Calculated properties

- tetragonal WIr2In (P4/mmm, no. 123): OFR2 (remark: doubtful: it includes the strain energy of another functional's geometry) energy of formation -0.23 eV/atom
- BiSb3S6 (P21/m), Zn substituting for Sb (site 1 of 3), 1 in 12: HSE06 hybrid DFT (remark: doubtful: it includes the strain energy of another functional's geometry) substitution energy -0.04 eV
- triclinic Al4GaN3As2 (P1, no. 1): PET-MAD-S 1.6 (machine-learned potential) shear modulus (Hill average) 75.84 GPa, Young's modulus (Hill average) 190.9 GPa, highest zone-centre vibration of the computed cell 632.3 cm⁻¹, energy of mixing from Ga5N3As2 and Al5N3As2 in the C2 structure 14.47 meV/atom, Poisson's ratio (Hill average) 0.259, Vickers hardness (empirical estimate) 11.45 GPa
- Sr2CaZn9 (C2/m), neutral Zn vacancy (site 1 of 3), 36-atom cell: HSE06 hybrid DFT density of states within about 0.4 eV of the Fermi level 0.396 states/eV per atom
- In8Bi7P (Imm2): PET-OMat-S (machine-learned potential) highest zone-centre vibration of the computed cell 245.9 cm⁻¹, energy of mixing from InBi and InP in the P42/mnm structure 26.69 meV/atom
- trigonal CdMn2Br6 (P-31m, no. 162), two-dimensional (2D) nanosheet, layer number N = 1: rVV10 largest spin moment on one atom 4.524 μB
- tetragonal VCo4Al5 (P4/mmm, no. 123), neutral vanadium vacancy defect, 40-atom supercell, elemental reference states: GGA-PBEsol defect formation energy 1.45 eV
- triclinic Gd2Ge2O7 (P1, no. 1), substitutional gallium impurity at the germanium site (site 4 of 4), sublattice concentration 1/8: HSE06 hybrid DFT theoretical widest gap near the Fermi level 3.536 eV, theoretical gap between filled and empty levels 1.878 eV, net spin moment of the cell 55 μB, largest spin moment on one atom 6.854 μB
- Sc3SbSe2 (C2/c), (010) surface, 17.6 Å film: r2SCAN meta-GGA theoretical band gap 0.00 eV
- SrLa4Pt4 (I4/m), (100) surface, 14.3 Å film: GGA-PBEsol work function 3.07 eV
- rhombohedral Y2CS (R-3m, no. 166), neutral carbon vacancy defect, 28-site supercell: r2SCAN meta-GGA mean outward shift of the defect site's first shell of neighbours 0.138 Å, largest shift of a host atom 0.142 Å
- triclinic MgZn3Ga2P2N8 (P1, no. 1): HSE06 hybrid DFT theoretical band gap 3.73 eV
- CaLaAuZn (F-43m), (110) surface, 10.3 Å film: HSE06 hybrid DFT (remark: doubtful: it includes the strain energy of another functional's geometry) surface energy 0.77 J/m2
- rhombohedral Nb3Mo3PbSi (R3, no. 146): vdW-DF3-opt1 density of states within about 0.4 eV of the Fermi level 0.501 states/eV per atom
- orthorhombic CdPt2Ga (Fmmm, no. 69): r2SCAN meta-GGA volume 15.9 Å³/atom
- BaGeAs2 (I-42d), (110) surface, 15.8 Å film: r2SCAN meta-GGA ionization energy 3.81 eV
- AuNi5Se8 (I-4m2): r2SCAN meta-GGA density of states within about 0.4 eV of the Fermi level 0.595 states/eV per atom
- monoclinic Ba2GeO2Te2 (P2_1/m, no. 11), (010) face, film 12.8 angstroms in thickness: HSE03 theoretical band gap 1.96 eV
- orthorhombic YSc4AlN6 (Pmm2, no. 25): DD-RSH-CAM theoretical widest gap near the Fermi level 1.341 eV, theoretical gap between filled and empty levels 1.341 eV
- cubic CaHe2ZrF6 (Fm-3m, no. 225): r2SCAN meta-GGA volume 15.6 Å³/atom
- RhPtGe (F-43m), Pd substituting for Rh, 1 in 8: HSE06 hybrid DFT density of states within about 0.4 eV of the Fermi level 0.255 states/eV per atom
- ZrVS2Se2 (P2/m), sheet, 1 layer: r2SCAN+D3(BJ) density of states within about 0.2 eV of the Fermi level 0.292 states/eV per atom, spin polarisation near the Fermi level 75.59 %, largest spin moment on one atom 1.330 μB
- orthorhombic Ag2BiO3 (Pnn2, no. 34), substitutional phosphorus impurity at the oxygen site (site 1 of 3), sublattice concentration 1/12: r2SCAN meta-GGA lattice constant a 6.301 Å, lattice constant b 6.312 Å, lattice constant c 9.744 Å, mean distance from the doped site to its 3 nearest neighbours 2.532 Å, change in volume per atom 5.609 %
- tetragonal Hf2Si (I4/mcm, no. 140), substitutional copper impurity at the hafnium site, sublattice concentration 1/16: OFR2 (remark: doubtful: it includes the strain energy of another functional's geometry) substitution energy 2.67 eV
- tetragonal NbCrN (P4/nmm, no. 129), substitutional phosphorus impurity at the nitrogen site, sublattice concentration 1/8: vdW-DF3-opt1 (remark: doubtful: it includes the strain energy of another functional's geometry) substitution energy 4.42 eV
- monoclinic CsAuI4O12 (C2, no. 5), substitutional nitrogen impurity at the oxygen site (site 3 of 6), 4.17% N-doped: HSE06 hybrid DFT lattice constant a 14.09 Å, lattice constant b 6.003 Å, lattice constant c 8.424 Å, mean distance from the doped site to its 2 nearest neighbours 1.988 Å, change in volume per atom 1.107 %
- tetragonal Au2Cu2SnBi (I4mm, no. 107), (100) face, film 4.2 angstroms in thickness: r2SCAN meta-GGA work function 4.03 eV
- tetragonal Zr4NbC4 (I4/m, no. 87): GGA-PBEsol bulk modulus 204 GPa
- rhombohedral MoS2, substitutional bismuth impurity at the molybdenum site, sublattice concentration 1/12: DFT-LDA (remark: doubtful: it includes the strain energy of another functional's geometry) substitution energy 6.41 eV
- monoclinic WPt4 (C2/m, no. 12), substitutional zinc impurity at the platinum site, sublattice concentration 1/24: HSE06 hybrid DFT density of states within about 0.4 eV of the Fermi level 0.500 states/eV per atom
- γ′-Ni3Al, substitutional zinc impurity at the nickel site, sublattice concentration 1/24: HSE06 hybrid DFT density of states within about 0.4 eV of the Fermi level 0.297 states/eV per atom, spin polarisation near the Fermi level -7.59 %, net spin moment of the cell 9.506 μB, largest spin moment on one atom 0.695 μB
- orthorhombic Sc4S3 (Cmmm, no. 65), substitutional tellurium impurity at the sulfur site (site 1 of 2), sublattice concentration 1/12: HSE06 hybrid DFT density of states within about 0.4 eV of the Fermi level 0.438 states/eV per atom